AgInTe2 (space group R-3m) was studied in r²SCAN, where its total magnetic moment per atom equals 0.00 μ_B/atom. Within PBE, Eu3SiO (space group Pnma) is found to have a total magnetic moment per atom of 4.20 μ_B/atom.